* Na3BN2 (P21/c), +0.8% biaxial strain in the (100) plane: r²SCAN calculated E_g^dir 2.356 eV